First-principles data

crystal & symmetry & functional & modulus of rigidity [GPa] & modulus of elasticity [GPa] \\
\hline
SiAsSe & P2$_{1}$/c & r2SCAN+rVV10 & 17 & 43 \\
Pd$_{3}$AsS$_{5}$ & P2$_{1}$2$_{1}$2$_{1}$ & r²SCAN & 31 & 79 \\
TaIrSi & F$\bar{4}$3m & r²SCAN & 94.7 & 250 \\
Cd4Be3Si3O12Te & P-43n & r²SCAN & 44 & 117 \\
MnAs & P4/nmm & r²SCAN & 10 & 25 \\
CsIr$_{8}$Zn$_{2}$Al$_{4}$As$_{2}$ & P4/mmm & r²SCAN & 63 & 156 \\
Ni$_{3}$GeSi$_{5}$ & P4/nmm & r²SCAN & 58 & 154 \\
PdPt$_{5}$ & P$\bar{3}$m1 & r²SCAN & 60 & 167 \\
Rb$_{4}$PbO$_{4}$ & P$\bar{1}$ & r²SCAN & 12 & 32 \\
TiVC$_{2}$ & I4$_{1}$/amd & r²SCAN & 217 & 522 \\
Nb$_{2}$Al & P4$_{2}$/mnm & r²SCAN & 89 & 227 \\
SrZrSe$_{3}$ & Pnma & r²SCAN & 33 & 84 \\
MgCdZnAs2 & P42/nmc & r²SCAN & 26 & 66 \\
Pa$_{2}$Ni$_{9}$P & R3m & r²SCAN & 58 & 158 \\
Mn$_{3}$Al$_{2}$Si$_{4}$ & C2 & r²SCAN & 129 & 313 \\
CuMoN2 & P-6m2 & r²SCAN & 66 & 181 \\
Cu2CdGeO4 & C2/c & r²SCAN & 47 & 127 \\
Fe$_{4}$SiSb$_{2}$ & I4/mcm & r²SCAN & 49 & 125 \\
BaSn$_{2}$P$_{2}$ & R$\bar{3}$m & r2SCAN+rVV10 & 35 & 84 \\
Ca$_{4}$Al$_{6}$S$_{13}$ & I$\bar{4}$3m & r²SCAN & 12 & 33 \\
Li2Zr3N4 & R3m & r²SCAN & 120 & 281 \\
full-Heusler MnCo$_{2}$As & - & r²SCAN & 80 & 212 \\
zinc metaborate & I$\bar{4}$ & r2SCAN+U & 111 & 282 \\
Ti$_{3}$TcRh$_{2}$ & P4/mmm & r²SCAN & 78 & 209 \\